Calculated properties

Q: What does HISS give for V_Ga near the SiO2/Al0.25Ga0.75N interface on the polar faces of Al0.25Ga0.75N (distance into Al0.25Ga0.75N from interface 1 of 5.8 Å, interface 1 being the metal-polar (0001) face of Al0.25Ga0.75N against SiO2, neighbours 4 N) (remark: one site in one model; the same calculation in HSE06 missed its lab check)?
A: The trap energy ET − EV for the 0/-1 transition, with respect to the Al0.25Ga0.75N valence band is 1.92 eV.

Q: What does TASK give for an O vacancy with added N near the interface of Al2O3 on Al0.25Ga0.75N(0001) (0.8 Å into the amorphous Al2O3 from interface 1, the Ga face, (0001), of Al0.25Ga0.75N against Al2O3) (remark: one site in one model; the same calculation in HSE06 missed its lab check)?
A: The trap energy ET − EV for the 0/-1 transition, with respect to the Al0.25Ga0.75N valence band is 1.87 eV.

Task: estimate the HSE06 result for an N vacancy near the interface of Si3N4 deposited on the polar faces of Al0.25Ga0.75N (Al0.25Ga0.75N(0001) metal face/a-Si3N4 interface 1, 5.0 Å into the Si3N4, at a site bonded to 3 Si) (remark: one site in one model; includes a wider rearrangement of the stack; its rebonding leaves an atom further out short of a bond; this method missed its lab check).
Answer: trap energy ET − EV for the +3/+1 transition, with respect to the Al0.25Ga0.75N valence band 1.08 eV, conduction band minimum of Al0.25Ga0.75N minus the (+3/+1) charge transition level 2.64 eV, (+3/+1) charge transition level above the a-Si3N4 VBM 0.54 eV and CTL (+3/+1) depth below the a-Si3N4 CBM 3.90 eV